| crystal | symmetry | system | theory | remark | result |
|---|---|---|---|---|---|
| Ta4C2N | R-3m | dilute Na solute | DFT (r2SCAN) | - | ΔH_sol(Na) 0.07 eV; solution energy of Na at the solubility limit 0.07 eV; lattice volume change per dissolved sodium atom -0.3 Å3 |
| TiCuSn | P63mc | - | DFT (r2SCAN) | the magnetic order is undecided | maximum magnetic moment on an individual atom 0.41 μ_B; magnetisation μ0M 0.00 T; magnitude of the spin polarization at the Fermi level 0.00 %; magnetic energy difference ΔE = E_other − EFM (lowest-energy other order) -2 meV per magnetic atom |